gaseous Nb(O)Me3 (name: trimethyloxoniobium) was studied in ωB97M-V without VV10//ωB97X-D3(BJ), where its molecular dipole moment equals 2.77 D.
Within PBE0-D3(BJ), gaseous ZrF4(NCMe) (NCMe: acetonitrile) is found to have a dipole moment μ of 8.64 D, an energy of the highest-lying occupied molecular orbital of -10.76 eV, a calculated HOMO–LUMO gap of 9.76 eV, a ZPVE of 144.3 kJ/mol, a standard molar entropy at 298 K of 438 J/(mol K) and a wavenumber of the strongest IR-active mode in the harmonic approximation of 654 1/cm.
Within PBE0-D3(BJ), gaseous Ga(SiMe3)Cl2 is found to have a dipole moment μ of 4.71 D, an energy of the highest-lying occupied molecular orbital of -7.70 eV, a calculated HOMO–LUMO gap of 6.03 eV, a ZPVE of 299.4 kJ/mol, a standard molar entropy at 298 K of 481 J/(mol K) and a wavenumber of the strongest IR-active mode in the harmonic approximation of 865 1/cm.
gaseous [BCl3]2 was studied in PBE0-D3(BJ), where its dipole moment μ equals 0.05 D, its energy of the highest-lying occupied molecular orbital equals -9.11 eV, its calculated HOMO–LUMO gap equals 7.23 eV, its ZPVE equals 41.6 kJ/mol, its standard molar entropy at 298 K equals 455 J/(mol K) and its wavenumber of the strongest IR-active mode in the harmonic approximation equals 984 1/cm.
Within rev-vdW-DF2, gaseous Ti(C18H15As)Cl4 (C18H15As has SMILES c1ccc([As](c2ccccc2)c2ccccc2)cc1) (from the crystal with space group P21/c, 4 formula units per primitive cell) is found to have a molecular dipole moment of 6.03 D, an average Ti-Cl bond distance of 2.221 Å and an average Ti-As bond distance of 2.839 Å.
Within PBE0-D3(BJ), gaseous [ZnMe(NEt2)]2 is found to have a dipole moment μ of 0.39 D, an energy of the highest-lying occupied molecular orbital of -5.96 eV, a calculated HOMO–LUMO gap of 5.65 eV, a ZPVE of 915.7 kJ/mol, a standard molar entropy at 298 K of 659 J/(mol K) and a wavenumber of the strongest IR-active mode in the harmonic approximation of 2967 1/cm.
gaseous Ga2(C10H22N2O2)(Me)4 (C10H22N2O2 has SMILES CC(C)(C)N([O-])CCN([O-])C(C)(C)C) (from the crystal with space group C2/c, 2 formula units per primitive cell) was studied in rev-vdW-DF2, where its molecular dipole moment equals 4.09 D, its average Ga-O bond distance equals 1.930 Å, its average Ga-C bond distance equals 1.978 Å and its average Ga-N bond distance equals 2.123 Å.
gaseous WF4 was studied in PBE0-D3(BJ), where its permanent dipole moment equals 0.00 D, its highest occupied molecular orbital (HOMO) level equals -7.31 eV, its calculated HOMO-LUMO gap equals 3.95 eV, its zero-point vibrational energy equals 23.1 kJ/mol and its standard molar entropy at 298 K equals 331 J/(mol K).
Within scalar-relativistic r²SCAN, a two-atom system of uncharged Li and Os in free space (lowest-lying state found, taken as positive with the positive pole at Os) is found to have a dipole moment at a separation of 1.5 Å of -2.51 D, a dipole moment at a separation of 1.6 Å of -2.80 D, a dipole moment at a separation of 1.8 Å of -3.25 D and a dipole moment at a separation of 2 Å of -3.64 D.
Within PBE0-D3(BJ), gaseous GaHBr2 is found to have a dipole moment μ of 1.45 D, an energy of the highest-lying occupied molecular orbital of -8.46 eV, a calculated HOMO–LUMO gap of 6.63 eV, a ZPVE of 22.7 kJ/mol, a standard molar entropy at 298 K of 322 J/(mol K) and a wavenumber of the strongest IR-active mode in the harmonic approximation of 599 1/cm.
Within ωB97M-V without VV10//ωB97X-D3(BJ), gaseous AlH2(OH2) (name: aquadihydridoaluminium) is found to have a molecular dipole moment of 4.18 D.
Within ωB97X-D3(BJ), gaseous Zr(CH3O)Cl3 is found to have a molecular dipole moment of 3.65 D.
Within ωB97M-V without VV10//ωB97X-D3(BJ), gaseous Rh(hfac)(cod) (name: (1,5-cyclooctadiene)(hexafluoroacetylacetonato)rhodium) is found to have a molecular dipole moment of 3.70 D.
gaseous Al2(C7H17N2O)2(Me)4 (C7H17N2O has SMILES CN(C)CC([O-])CN(C)C) (from the crystal with space group P-1, 1 formula unit per primitive cell, hypothetical packing copied from the In analogue, an ordered model of a disordered crystal) was studied in rev-vdW-DF2, where its molecular dipole moment equals 1.22 D, its average Al-O bond distance equals 1.923 Å and its average Al-C bond distance equals 1.997 Å.
Within scalar-relativistic r²SCAN, a two-atom system of uncharged Br and Ba in free space (lowest-lying state found, taken as positive with the positive pole at Ba) is found to have a dipole moment at a separation of 0.7 Å of -0.09 D, a dipole moment at a separation of 0.8 Å of 0.77 D, a dipole moment at a separation of 0.9 Å of 1.47 D, a dipole moment at a separation of 1 Å of 1.70 D, a dipole moment at a separation of 1.1 Å of 1.34 D and a dipole moment at a separation of 1.2 Å of 0.94 D.
a two-atom system of uncharged B and Sr in free space (lowest-lying state found, taken as positive with the positive pole at Sr) was studied in scalar-relativistic r²SCAN, where its dipole moment at a separation of 0.125 Å equals 0.18 D, its dipole moment at a separation of 0.15 Å equals 0.06 D, its dipole moment at a separation of 0.2 Å equals 0.01 D, its dipole moment at a separation of 0.25 Å equals 0.06 D, its dipole moment at a separation of 0.3 Å equals -0.26 D and its dipole moment at a separation of 0.35 Å equals -0.57 D.
a two-atom system of uncharged Na and S in free space (lowest-lying state found, taken as positive with the positive pole at S) was studied in scalar-relativistic r²SCAN, where its dipole moment at a separation of 0.125 Å equals 2.27 D, its dipole moment at a separation of 0.15 Å equals 1.84 D, its dipole moment at a separation of 0.2 Å equals 3.73 D, its dipole moment at a separation of 0.25 Å equals 1.14 D, its dipole moment at a separation of 0.3 Å equals 1.16 D and its dipole moment at a separation of 0.35 Å equals -0.64 D.
a two-atom system of uncharged Pd and Sb in free space (lowest-lying state found, taken as positive with the positive pole at Sb) was studied in scalar-relativistic r²SCAN, where its dipole moment at a separation of 2.4 Å equals -1.70 D.
gaseous SbO(OH) (name: hydroxooxoantimony) was studied in ωB97M-V without VV10//ωB97X-D3(BJ), where its molecular dipole moment equals 2.81 D.
Within scalar-relativistic r²SCAN, a two-atom system of uncharged Ga and Ag in free space (lowest-lying state found, taken as positive with the positive pole at Ag) is found to have a dipole moment at a separation of 1.3 Å of -0.51 D, a dipole moment at a separation of 1.4 Å of -1.07 D, a dipole moment at a separation of 1.5 Å of -0.84 D, a dipole moment at a separation of 1.6 Å of -0.65 D, a dipole moment at a separation of 1.8 Å of -0.42 D and a dipole moment at a separation of 2 Å of -0.37 D.
Within ωB97M-V without VV10//ωB97X-D3(BJ), gaseous AlF(NH2) (name: amidofluoroaluminium) is found to have a molecular dipole moment of 2.22 D.
gaseous MoO(NMe2) (name: (dimethylamido)oxomolybdenum) was studied in ωB97M-V without VV10//ωB97X-D3(BJ), where its molecular dipole moment equals 4.28 D.
Within ωB97M-V without VV10//ωB97X-D3(BJ), gaseous NMe2 (name: dimethylaminyl radical) is found to have a molecular dipole moment of 1.77 D.
a two-atom system of uncharged Be and Os in free space (lowest-lying state found, taken as positive with the positive pole at Os) was studied in scalar-relativistic r²SCAN, where its dipole moment at a separation of 1 Å equals -1.47 D, its dipole moment at a separation of 1.1 Å equals -0.51 D, its dipole moment at a separation of 1.2 Å equals 0.17 D, its dipole moment at a separation of 1.3 Å equals -0.31 D, its dipole moment at a separation of 1.4 Å equals 0.14 D and its dipole moment at a separation of 1.5 Å equals 0.46 D.